Simulation summary

Formula, Symmetry, System, Theory, Remark, Result
bare Co(0001) surface, -, "O atom (in Cl3OW; bonded to W, and to Co of the surface) of reacted WOCl4 (split into Cl3OW (on Co) and Cl (on Co)), adsorbed at a surface density of 1.19 × 10¹⁴ per cm²", RPBE ΔSCF on r²SCAN+rVV10 geometries, not checked against measurements; other products may be lower, "core-level O 1s binding-energy shift (relative to O bonded to W in gaseous WOCl4, after adding the adsorbate-free surface's work function) -3.57 eV"
bilayer of a-HfO2 on top of a-InGa3Zn2O8, -, O atom (bonded to 1 Ga at 1.81 Å and 2 Zn at 1.92 to 1.93 Å; 5.3 Å from the defect's centre; 0.3 Å into the amorphous InGa3Zn2O8 from the interface) at an O vacancy (charge 0; 1.1 Å into the amorphous HfO2 from the interface) in a stack, HSE06 ΔSCF, atoms' shifts narrowly missed their lab check; one small model of the interface, core-level O 1s binding-energy shift (relative to the same atom without the defect) 0.01 eV
"amorphous mixed oxide of indium, gallium and zinc in the atomic proportions 4:1:1", -, "O atom (neighbours Zn at 1.95 Å (which has 5 O), In at 2.17 Å (5 O), In at 2.20 Å (5 O), In at 2.29 Å (7 O); 2.58 Å from the defect) at interstitial H (charge -1; as H on metal; nearest metals Zn at 1.7 Å, In at 1.9 Å, In at 3.1 Å, Zn at 3.2 Å and In at 3.2 Å)", LAK ΔSCF on r²SCAN geometries, "not checked against measurements; a learned potential made the glass; usually not the lowest form at this charge; without the cell's charged background, about 0.2 eV higher per unit of positive charge", core-level O 1s binding-energy shift (relative to its element's mean in the defect-free film) -0.68 eV
amorphous indium zinc oxide with an atomic In:Zn ratio of 1:1, -, "O atom (of a hydroxyl; neighbours In at 2.16 Å (which has 6 O), In at 2.22 Å (5 O); H at 0.978 Å; 0.98 Å from the defect) at interstitial H (charge -1; as a hydroxyl; nearest metals Zn at 2.5 Å, In at 2.6 Å, In at 2.8 Å, Zn at 2.8 Å and In at 3.5 Å)", r²SCAN ΔSCF, "a learned potential made the glass; it may ionize in a larger cell; metals trap two of the electrons, and in HSE06 such forms are almost never as stable as charge +1; includes a lasting rearrangement of the glass; without the cell's charged background, about 0.2 eV higher per unit of positive charge", core-level O 1s binding-energy shift (relative to its element's mean in the defect-free film) 1.13 eV
bilayer of a-HfO2 on top of a-In3GaZn2O8, -, "O atom (bonded to 1 H at 0.96 Å, 1 Zn at 2.04 Å, 1 Hf at 2.16 Å and 1 In at 2.28 Å; bonded to the added H; 1.2 Å into the amorphous In3GaZn2O8 from the interface) at an O vacancy with added NH (charge +2; 0.4 Å into the amorphous In3GaZn2O8 from the interface) in a stack", PBEsol ΔSCF on HSE06 geometries, atoms' shifts narrowly missed their lab check; one small model of the interface; includes a wider rearrangement of the stack; the passivant doesn't stay bonded at the defect; a lower structure may be missing, core-level O 1s binding-energy shift (relative to the mean line inside the amorphous In3GaZn2O8 without the defect) 1.67 eV; initial-state part of the O 1s shift (relative to the mean line inside the amorphous In3GaZn2O8 without the defect) 0.85 eV; final-state (screening) part of the O 1s shift (relative to the mean line inside the amorphous In3GaZn2O8 without the defect) 0.82 eV
"amorphous mixed oxide of indium, gallium and zinc in the atomic proportions 3:2:1", -, "O atom (of a hydroxyl; neighbours Zn at 1.97 Å (which has 5 O), Zn at 2.16 Å (4 O), In at 2.22 Å (6 O); H at 0.984 Å; 0.98 Å from the defect) at interstitial H (charge +1; as a hydroxyl; nearest metals Zn at 2.4 Å, In at 2.5 Å, Zn at 2.5 Å, Ga at 2.6 Å and Zn at 2.7 Å)", HSE06 ΔSCF on r²SCAN geometries, "a learned potential made the glass; without the cell's charged background, about 0.2 eV higher per unit of positive charge", core-level O 1s binding-energy shift (relative to its element's mean in the defect-free film) 1.69 eV
non-crystalline Al2O3 on the (-201) plane of beta-phase Ga2O3, -, O atom (bonded to 1 H at 0.96 Å and 3 Ga at 2.02 to 2.10 Å; bonded to the added H; 1.4 Å into the β-Ga2O3 from the interface) at an O vacancy with added 2 H (charge +2; 0.6 Å into the amorphous Al2O3 from the interface) in a stack, HSE06 ΔSCF, atoms' shifts narrowly missed their lab check; one small model of the interface; the glass has partly ordered; atoms move off their sites, core-level O 1s binding-energy shift (relative to the same atom without the defect) 1.92 eV
amorphous ZrO2 on amorphous Al2O3, -, O atom (bonded to 3 Zr at 2.09 to 2.21 Å; 2.5 Å from the defect's centre; 2.7 Å into the amorphous ZrO2 from the interface) at an O vacancy (charge -2; 4.2 Å into the amorphous ZrO2 from the interface) in a stack, HSE06 ΔSCF, atoms' shifts narrowly missed their lab check; one small model of the interface, core-level O 1s binding-energy shift (relative to the mean line inside the amorphous ZrO2 without the defect) -0.64 eV
amorphous indium gallium oxide with an atomic In:Ga ratio of 2:1, -, "O atom (of a hydroxyl; neighbours Ga at 2.00 Å (which has 5 O), In at 2.30 Å (6 O), In at 2.50 Å (5 O); H at 0.970 Å; 0.97 Å from the defect) at interstitial H (charge -1; as a hydroxyl; nearest metals Ga at 2.4 Å, In at 2.7 Å, In at 2.8 Å, Ga at 2.8 Å and In at 3.0 Å)", LAK ΔSCF on r²SCAN geometries, "a learned potential made the glass; it may ionize in a larger cell; metals trap two of the electrons, and in HSE06 such forms are almost never as stable as charge +1; without the cell's charged background, about 0.2 eV higher per unit of positive charge", core-level O 1s binding-energy shift (relative to its element's mean in the defect-free film) 1.61 eV
amorphous indium zinc oxide with an atomic In:Zn ratio of 2:1, -, "O atom (neighbours In at 2.14 Å (which has 5 O), In at 2.19 Å (5 O), In at 2.31 Å (4 O), In at 2.54 Å (6 O); 2.1 Å from the defect) at an O vacancy (charge 0; the missing O was bonded to 3 In; nearest metals In at 1.9 Å, In at 2.0 Å, In at 2.5 Å, Zn at 3.0 Å and Zn at 3.1 Å)", r²SCAN ΔSCF, not checked against measurements; a learned potential made the glass, core-level O 1s binding-energy shift (relative to its element's mean in the defect-free film) 0.08 eV
HfO2/SiO2 bilayer on (001)-oriented Si0.5Ge0.5 epitaxially strained to the Si lattice, -, O atom (bonded to 4 Hf at 2.09 to 2.49 Å; 4.8 Å into the amorphous HfO2 from the SiO2/HfO2 interface nearest the channel's lower face) in a stack, PBEsol ΔSCF on HSE06 geometries, atoms' shifts narrowly missed their lab check; one small model of the interface; the alloy is an ordered stand-in; a final state kept from drawing electrons into an empty level; includes this model's interface dipole, core-level O 1s binding-energy shift (relative to the mean line inside the amorphous SiO2 on the channel's upper face) -0.87 eV; initial-state part of the O 1s shift (relative to the mean line inside the amorphous SiO2 on the channel's upper face) 0.57 eV; final-state (screening) part of the O 1s shift (relative to the mean line inside the amorphous SiO2 on the channel's upper face) -1.44 eV
amorphous Ga-Zn oxide (Ga:Zn = 1:2), -, "O atom (of a hydroxyl; neighbours Ga at 2.04 Å (which has 5 O), Zn at 2.08 Å (4 O); H at 0.979 Å; 0.98 Å from the defect) at interstitial H (charge +1; as a hydroxyl; nearest metals Ga at 2.4 Å, Zn at 2.5 Å, Zn at 2.6 Å, Zn at 2.8 Å and Ga at 2.9 Å)", r²SCAN ΔSCF, "a learned potential made the glass; includes a lasting rearrangement of the glass; without the cell's charged background, about 0.2 eV higher per unit of positive charge", core-level O 1s binding-energy shift (relative to its element's mean in the defect-free film) 0.98 eV
bare Cu(100), -, "O atom (in C6H5CoO; bonded to C, and to Cu of the surface) of the adsorbed product of the step CoCp(CO)2 → Co(C5H5)(CO)* + CO*, coverage 0.99 per nm²", RPBE ΔSCF on r²SCAN+rVV10 geometries, not checked against measurements; the product may have lower forms, "core-level O 1s binding-energy shift (relative to O bonded to C in gaseous CoCp(CO)2, after adding the adsorbate-free surface's work function) -3.06 eV"
amorphous In2O3, -, "O atom (neighbours In at 2.15 Å (which has 6 O), In at 2.20 Å (5 O), In at 2.25 Å (6 O), In at 2.28 Å (6 O)), defect-free, melt-quenched sample 6", LAK ΔSCF on r²SCAN geometries, not checked against measurements; a learned potential made the glass, core-level O 1s binding-energy shift (relative to its element's mean in the defect-free film) 0.12 eV
monoclinic ZrO2, P21/c, "Ca on Zr's site next to Ta on Zr's site, charge -1, atom: O with 1 Ta at 1.86 Å, 1 Zr at 2.16 Å and 1 Ca at 2.26 Å, 1.9 Å from the defect", PBEsol ΔSCF on r²SCAN geometries, such values missed their lab check, core-level O 1s binding-energy shift (relative to the same site in the perfect crystal) 0.06 eV; core-level O 1s binding-energy shift (relative to the mean over O's sites in the perfect crystal) -0.17 eV
Si4O5N2/Si(001) stack, -, O atom (bonded to 2 Si at 1.64 to 1.70 Å with an angle of 152°; 2.5 Å from the defect's centre; 2.7 Å into the amorphous Si4O5N2 from the interface) at an O vacancy with added F (charge +1; 0.3 Å into the amorphous Si4O5N2 from the interface) in a stack, HSE06 ΔSCF, atoms' shifts narrowly missed their lab check; one small model of the interface, core-level O 1s binding-energy shift (relative to the mean line inside the amorphous Si4O5N2 without the defect) 1.13 eV
monoclinic HfO2(001) on amorphous SiO2, -, O atom (bonded to 2 Hf at 1.90 to 1.94 Å with an angle of 137°; 2.7 Å from the defect's centre; 0.9 Å into the monoclinic HfO2 from the interface) at an O vacancy (charge 0; 3.5 Å into the monoclinic HfO2 from the interface) in a stack, HSE06 ΔSCF, atoms' shifts narrowly missed their lab check; one small model of the interface, core-level O 1s binding-energy shift (relative to the mean line inside the monoclinic HfO2 without the defect) -0.54 eV
amorphous indium gallium oxide with an atomic In:Ga ratio of 1:2, -, "O atom (neighbours Ga at 1.84 Å (which has 4 O), In at 2.10 Å (6 O), In at 2.16 Å (5 O); 2.51 Å from the defect) at interstitial H (charge -1; as H on metal; nearest metals In at 1.8 Å, In at 1.9 Å, Ga at 2.6 Å, Ga at 3.0 Å and Ga at 3.1 Å)", LAK ΔSCF on r²SCAN geometries, "not checked against measurements; a learned potential made the glass; usually not the lowest form at this charge; includes a lasting rearrangement of the glass; without the cell's charged background, about 0.2 eV higher per unit of positive charge", core-level O 1s binding-energy shift (relative to its element's mean in the defect-free film) -0.31 eV
Al2O3/4H-SiC(0001), -, O atom (bonded to 1 Si at 1.67 Å and 1 Al at 1.77 Å with an angle of 127°; 2.3 Å from the defect's centre; 0.9 Å into the amorphous Al2O3 from the interface at the Si face (0001) of 4H-SiC) at an O vacancy (charge +2; 2.9 Å into the amorphous Al2O3 from the interface at the Si face (0001) of 4H-SiC) in a stack, HSE06 ΔSCF, atoms' shifts narrowly missed their lab check; one small model of the interface; includes a wider rearrangement of the stack; atoms move off their sites, core-level O 1s binding-energy shift (relative to the same atom without the defect) -0.34 eV
Al2O3 on Al0.25Ga0.75N(0001), -, O atom (bonded to 3 Al at 1.78 to 2.05 Å; 2.3 Å from the defect's centre; 3.4 Å into the amorphous Al2O3 from the interface at the Ga face (0001) of Al0.25Ga0.75N) at an O vacancy (charge 0; 2.7 Å into the amorphous Al2O3 from the interface at the Ga face (0001) of Al0.25Ga0.75N) in a stack, PBEsol ΔSCF on HSE06 geometries, atoms' shifts narrowly missed their lab check; one small model of the interface; the glass has partly ordered; atoms move off their sites, core-level O 1s binding-energy shift (relative to the mean line inside the amorphous Al2O3 without the defect) -0.49 eV; initial-state part of the O 1s shift (relative to the mean line inside the amorphous Al2O3 without the defect) -0.26 eV; final-state (screening) part of the O 1s shift (relative to the mean line inside the amorphous Al2O3 without the defect) -0.23 eV
amorphous indium zinc oxide with an atomic In:Zn ratio of 1:2, -, "O atom (neighbours Zn at 1.99 Å (which has 5 O), Zn at 2.05 Å (4 O), In at 2.06 Å (4 O), Zn at 2.07 Å (5 O); 2.98 Å from the defect) at an O vacancy holding one H (charge +1; as H on metal; the missing O was bonded to 2 In and 2 Zn; nearest metals Zn at 1.9 Å, In at 2.3 Å, Zn at 2.6 Å, In at 2.7 Å and Zn at 3.1 Å)", LAK ΔSCF on r²SCAN geometries, "not checked against measurements; a learned potential made the glass; without the cell's charged background, about 0.2 eV higher per unit of positive charge", core-level O 1s binding-energy shift (relative to its element's mean in the defect-free film) 0.16 eV
amorphous gallium zinc oxide with an atomic Ga:Zn ratio of 1:5, -, "O atom (of a hydroxyl; neighbours Zn at 1.98 Å (which has 4 O), Zn at 1.98 Å (4 O), Zn at 2.15 Å (5 O); H at 0.972 Å; 0.97 Å from the defect) at interstitial H (charge -1; as a hydroxyl; nearest metals Zn at 2.4 Å, Zn at 2.5 Å, Zn at 2.5 Å, Zn at 2.8 Å and Zn at 3.1 Å)", HSE06 ΔSCF on r²SCAN geometries, "a learned potential made the glass; it may ionize in a larger cell; metals trap two of the electrons, and in HSE06 such forms are almost never as stable as charge +1; without the cell's charged background, about 0.2 eV higher per unit of positive charge", core-level O 1s binding-energy shift (relative to its element's mean in the defect-free film) 1.10 eV
Al2O3/Si(001) stack, -, O atom (bonded to 3 Al at 1.73 to 2.03 Å; 3.3 Å from the defect's centre; 2.5 Å into the amorphous Al2O3 from the interface) at a Si dangling bond (backed by two Si and one O) (charge -1; 0.6 Å into the Si from the interface) in a stack, PBEsol ΔSCF on HSE06 geometries, atoms' shifts narrowly missed their lab check; one small model of the interface, core-level O 1s binding-energy shift (relative to the mean line inside the amorphous Al2O3 without the defect) -1.42 eV; initial-state part of the O 1s shift (relative to the mean line inside the amorphous Al2O3 without the defect) -1.06 eV; final-state (screening) part of the O 1s shift (relative to the mean line inside the amorphous Al2O3 without the defect) -0.36 eV
"amorphous mixed oxide of indium, gallium and zinc in the atomic proportions 10:1:1", -, "O atom (neighbours Zn at 1.86 Å (which has 4 O), In at 2.08 Å (6 O), In at 2.14 Å (4 O); 2.7 Å from the defect) at an O vacancy (charge 0; the missing O was bonded to 2 In, 1 Ga and 1 Zn; nearest metals In at 1.4 Å, Ga at 1.7 Å, In at 2.5 Å, Zn at 2.6 Å and In at 3.5 Å)", HSE06 ΔSCF on r²SCAN geometries, not checked against measurements; a learned potential made the glass, core-level O 1s binding-energy shift (relative to its element's mean in the defect-free film) -0.51 eV
4H-carborundum, -, "O interstitial next to Mg on the Si site, 4H polytype, charge -2, on the Si site with 4 C at 1.88 to 1.89 Å and the C site with 4 Si at 1.88 to 1.90 Å, atom: O with 1 C at 1.42 Å, 1 Si at 1.60 Å and 1 Mg at 1.89 Å, part of the defect", PBEsol ΔSCF on r²SCAN geometries, "such values missed their lab check; less sure, as charge may have moved towards the hole", core-level O 1s binding-energy shift (relative to O on C's site at charge +2) -3.04 eV
bilayer of a-La2O3 on top of a-HfO2, -, O atom (bonded to 3 La at 2.26 to 2.56 Å; 2.4 Å from the defect's centre; 5.3 Å into the amorphous La2O3 from the interface) at an O vacancy (charge +1; spin moment 1 μB; 3.5 Å into the amorphous La2O3 from the interface) in a stack, PBEsol ΔSCF on HSE06 geometries, atoms' shifts narrowly missed their lab check; one small model of the interface; the mean of any spin-split line, core-level O 1s binding-energy shift (relative to the same atom without the defect) 0.06 eV
"HfO2(001) (monoclinic, fluorinated, bridging F: 7.6 nm⁻²)", -, "O atom (in C6H15O3Si; bonded to C and Si, and to Hf of the surface) of reacted Si(OEt)4 (split into C6H15O3Si (on Hf and O) and C2H5O (on Hf)), adsorbed at a surface density of 0.95 × 10¹⁴ per cm²", HSE06 ΔSCF on r²SCAN+rVV10 geometries, "not checked against measurements; one of several forms of this termination; the surface is metastable, as it has a lower form; other products may be lower", core-level O 1s binding-energy shift (relative to O bonded to C and Si in gaseous Si(OEt)4) 1.09 eV
OH-terminated α-cristobalite SiO2(101) bearing 4.9 single Si–OH groups per square nanometer, -, "O atom (in C2H6OSSb; bonded to C and Sb; accepting an H bond from O) of the adsorbed product of the step O-Sb(OEt)2* + H2S → O-Sb(OEt)(SH)* + EtOH (earlier: Sb(OEt)3 binds at O-H and loses OEt as EtOH), adsorbed at a surface density of 0.61 × 10¹⁴ per cm²", HSE06 ΔSCF on r²SCAN+rVV10 geometries, "not checked against measurements; the product may have lower forms; less sure, as electrons probably drifted into a level that the hole pulls down", core-level O 1s binding-energy shift (relative to O bonded to C and Sb in gaseous Sb(OEt)3) 0.31 eV
hexagonal La2O3, P-3m1, "F on O's site next to Si on La's site, charge 0, on the O site with 4 La at 2.37 to 2.45 Å, atom: O with 1 Si at 1.72 Å and 3 La at 2.51 to 2.75 Å, 1.7 Å from the defect", r²SCAN ΔSCF, such values missed their lab check, core-level O 1s binding-energy shift (relative to the same site in the perfect crystal) 0.68 eV; core-level O 1s binding-energy shift (relative to the mean over O's sites in the perfect crystal) 0.81 eV; initial-state part of the O 1s shift (relative to the same site in the perfect crystal) 0.46 eV; final-state (screening) part of the O 1s shift (relative to the same site in the perfect crystal) 0.22 eV
"diamond(100)-(2×1), with one H on each dimer atom", -, "O atom (in OH; bonded to H, and to C of the surface) of reacted atomic O (turned into OH (with H from the slab, on C)), coverage 0.99 per nm²", r²SCAN ΔSCF on r²SCAN+rVV10 geometries, not checked against measurements; other products may be lower, core-level O 1s binding-energy shift (relative to O bonded to 2 H in gaseous H2O) -3.20 eV; initial-state part of the O 1s shift (relative to O bonded to 2 H in gaseous H2O) -0.26 eV; final-state (screening) part of the O 1s shift (relative to O bonded to 2 H in gaseous H2O) -2.94 eV
Ir(111) with one fcc-bound O atom per four top-layer Ir atoms (2×2 periodicity), -, "O atom (in CO; bonded to C; one of 2 alike) of reacted Cr(CO)6 (split into C4CrO4 (on Ir), CO2 (with O from the slab, with no bond to the surface) and CO (on Ir)), adsorbed at a surface density of 0.98 × 10¹⁴ per cm²", PBEsol ΔSCF on r²SCAN+rVV10 geometries, not checked against measurements; other products may be lower, "core-level O 1s binding-energy shift (relative to O bonded to C in gaseous Cr(CO)6, after adding the adsorbate-free surface's work function) -2.23 eV"
amorphous In-Ga-Zn oxide (In:Ga:Zn = 3:1:1), -, O atom (of those within 4 Å) whose 1s level changes most at an O vacancy holding two H (charge 0), r²SCAN ΔSCF, not checked against measurements; a learned potential made the glass; some sites aren't minima in HSE06; some sites include a lasting rearrangement of the glass, "core-level O 1s binding-energy shift (relative to its element's mean in the defect-free film, mean over 8 sites) 0.00 eV; core-level O 1s binding-energy shift (relative to its element's mean in the defect-free film, lowest of 8 sites) -0.58 eV; core-level O 1s binding-energy shift (relative to its element's mean in the defect-free film, highest of 8 sites) 0.85 eV; scatter (1σ) of the core-level O 1s binding-energy shift (over 8 sites) 0.55 eV"